Simulation summary

Compound & Symmetry & Method & Result \\
\hline
TlAc4I5 & #12 & r²SCAN+rVV10 & average Bader charge of Tl -2.40 e; average Bader charge of Ac 1.64 e; average Bader charge of I -0.83 e \\
La4SeBr5 & C2/m & r²SCAN+rVV10 & average Bader charge of La 1.46 e; average Bader charge of Se -1.85 e; average Bader charge of Br -0.80 e \\
Ca2MgGa3Al4 & P-4m2 & r²SCAN & average Bader charge of Ca 1.37 e; average Bader charge of Mg 1.46 e; average Bader charge of Ga -1.96 e; average Bader charge of Al 0.42 e \\
C6H15ClN2O & #4 & r²SCAN+rVV10 & average Bader charge of C 0.32 e; average Bader charge of H 0.17 e; average Bader charge of O -1.26 e; average Bader charge of N -1.24 e; average Bader charge of Cl -0.77 e \\
Ca4Ag2O & I4/mmm & r²SCAN & average Bader charge of Ca 1.35 e; average Bader charge of Ag -1.91 e; average Bader charge of O -1.57 e \\
LiRhI4 & #12 & r²SCAN+rVV10 & average Bader charge of Li 0.89 e; average Bader charge of Rh 0.31 e; average Bader charge of I -0.30 e \\
CaCu2Ge2 & #129 & r²SCAN & average Bader charge of Ca 1.41 e; average Bader charge of Cu -0.27 e; average Bader charge of Ge -0.44 e \\
KNa2 & #194 & r²SCAN & average Bader charge of K 0.61 e \\